With r²SCAN, we obtain for BeHgS2 (space group P-4m2) (-1.5% uniaxial strain along [001]) an energy relative to the unstrained cell of 0.947 meV/atom and a uniaxial stress, positive in tension of -0.999 GPa.